With r2SCAN on r2SCAN+rVV10 geometries, we obtain for a C atom (in C6H5S; bonded to H and 2 C) of reacted PhSH (split into C6H5S (on Ru) and H (on Ru)) on uncovered (0001) face of ruthenium (adsorbed at a surface density of 0.99 × 10¹⁴ per cm²) (remark: other products may be lower) a net Bader charge of the carbon atom in the ground state of -0.13 e, a Bader charge on C in the core-hole state, including the charge of the hole of -1.20 e and a Bader electrons gained by the adsorbate upon core-hole creation (overestimates the charge transfer) of 0.87. Calculations on a C atom (bonded to 3 H and N; one of 8 alike) of intact adsorbed Ti(NMe2)4 on uncovered (110) face of molybdenum (adsorbed at a surface density of 0.89 × 10¹⁴ per cm²) with r2SCAN on r2SCAN+rVV10 geometries (remark: the hole is probably overscreened in this small cell; a charge-transfer final state, so the main line may lie higher) yield a Bader charge on C in the core-hole state, including the charge of the hole of -0.74 e and a Bader electrons gained by the adsorbate upon core-hole creation (overestimates the charge transfer) of 0.76. Calculations on a C atom (in C6H19HfInN3O2; bonded to 3 H and N; 4.9 Å above the adsorbate-free surface's top heavy atom; one of 5 alike) of the adsorbed product of the step In-O-H* + Hf(NMe2)4 → In-O-Hf(NMe2)3* + HNMe2 (earlier: InMe3 binds at O-H and loses Me as CH4, then H2O replaces the grafted group's Me with OH, releasing CH4 (twice)) on SiO$_{2}$(101) (α-cristobalite, single SiOH: 4.9 nm⁻²) (adsorbed at a surface density of 0.61 × 10¹⁴ per cm²) with r2SCAN on r2SCAN+rVV10 geometries (remark: the product may have lower forms) yield a net Bader charge of the carbon atom in the ground state of 0.45 e, a Bader charge on C in the core-hole state, including the charge of the hole of -0.73 e, a Bader electrons gained by the adsorbate upon core-hole creation (overestimates the charge transfer) of 0.08 and a max–min spread in initial-state C 1s chemical shifts among like atoms of 0.18 eV. With r2SCAN on r2SCAN+rVV10 geometries, we obtain for a C atom (in CH3O; bonded to 3 H and O) of reacted SiMe3(OMe) (split into C3H9Si (on O) and CH3O (on Hf)) on hydroxylated monoclinic HfO2(-111), with 2.3 terminal OH and 2.3 bridging OH per nm² (coverage 0.76 per nm²) (remark: other products may be lower) a net Bader charge of the carbon atom in the ground state of 0.54 e, a Bader charge on C in the core-hole state, including the charge of the hole of -0.58 e and a Bader electrons gained by the adsorbate upon core-hole creation (overestimates the charge transfer) of 0.16. Calculations on a C atom (in C2HF3O2; bonded to 3 F and C) of reacted CF3COOH (inserted into a surface Si-Si bond) on Si(100)-(2×1):H with H–Si–Si–H dimers (adsorbed at a surface density of 0.85 × 10¹⁴ per cm²) with r2SCAN on r2SCAN+rVV10 geometries (remark: other products may be lower; less sure, as electrons probably drifted into a level that the hole pulls down) yield a Bader charge on C in the core-hole state, including the charge of the hole of 0.90 e and a Bader electrons gained by the adsorbate upon core-hole creation (overestimates the charge transfer) of 0.23. Calculations on a C atom (bonded to 2 H, C and Al; one of 3 alike) of intact adsorbed AlEt3 on hydroxylated α-Al$_{2}$O$_{3}$ (0001) facet with bridge-bonded OH at a surface concentration of 15.3/nm² (adsorbed at a surface density of 0.73 × 10¹⁴ per cm²) with r2SCAN on r2SCAN+rVV10 geometries yield a net Bader charge of the carbon atom in the ground state of -0.63 e, a Bader charge on C in the core-hole state, including the charge of the hole of -1.31 e, a Bader electrons gained by the adsorbate upon core-hole creation (overestimates the charge transfer) of 0.09 and a max–min spread in initial-state C 1s chemical shifts among like atoms of 0.14 eV. With r2SCAN on r2SCAN+rVV10 geometries, we obtain for a C atom (in C6MoO6; bonded to O and Mo; 2.2 Å above the adsorbate-free surface's top heavy atom; one of 4 alike) of reacted Mo(CO)6 (turned into C6H2MoNO6 (with NH2 from the slab, on Si)) on a-Si$_{3}$N$_{4}$ with 4.3 NH$_{2}$/nm² and 4.3 NH/nm² (adsorbed at a surface density of 0.86 × 10¹⁴ per cm²) (remark: one small patch, and a learned potential made the glass; the surface is metastable, as it has a lower form; other products may be lower) a net Bader charge of the carbon atom in the ground state of 0.84 e, a Bader charge on C in the core-hole state, including the charge of the hole of 0.29 e, a Bader electrons gained by the adsorbate upon core-hole creation (overestimates the charge transfer) of 0.12 and a max–min spread in initial-state C 1s chemical shifts among like atoms of 0.07 eV.